First-principles data

Formula; Symmetry; Case; Method; μ_n from full matrix elements, maximum over axes [cm²/Vs]; μ_e ⊥ c (tetragonal, trigonal or hexagonal) [cm²/Vs]; μ(m*_DOS/m_0)^(3/2) for electrons [cm²/Vs]; τ_m (electrons) [fs]; n-type Seebeck coefficient magnitude predicted by that model for 10¹⁸ carriers/cm³ [μV/K]; DOS effective mass m*_d of electrons with HSE06 band energies [m_e]
BeHgTe2; I-42d, #122; carriers: electrons; PBEsol, with HSE06's band energies; 220; 220; 45; 32; 390; 0.40